First-principles data

rev-vdW-DF2 gives a slab cut parallel to the (010) plane of LuYO4 (~7 Å thick, indexed on the ordered crystal's axes) an E_vac − E_CBM of 1.91 eV.

DFT (PBEsol) gives the (100) surface of CaYAgS3 (P21/m) (14.6 Å film) an E_vac − E_CBM of 4.54 eV.

r2SCAN+D3(BJ) predicts that the LaCuO3(010) surface (#57) (slab thickness = 12.6 Å) has an E_vac − E_CBM of 3.99 eV.

rev-vdW-DF2 predicts that the KNa2Sb(110) surface (#225) (slab thickness = 8.2 Å) has an E_vac − E_CBM of 3.34 eV. As measured, KNa2Sb (cubic, Fm-3m) has an electron affinity of 1 eV (p-type photocathode).

rVV10 predicts that a freestanding sheet of BaV2F12 (#1) (2-layer-thick film) has an E_vac − E_CBM of 7.07 eV.

r2SCAN+D3(BJ) gives the (11-20) surface of RbLiSnCl6 (P312) (6.5 Å film) an E_vac − E_CBM of 4.29 eV.

r2SCAN meta-GGA predicts that a slab cut parallel to the (11-20) plane of Ca2SF2 (film thickness ~10 Å, plane indexed on the ordered lattice, Zn replacing the outermost Ca atoms) has an E_vac − E_CBM of 3.65 eV.

DFT-LDA gives the NaLiBe2P2(11-20) surface (#164) (slab thickness = 9.1 Å) an E_vac − E_CBM of 3.46 eV.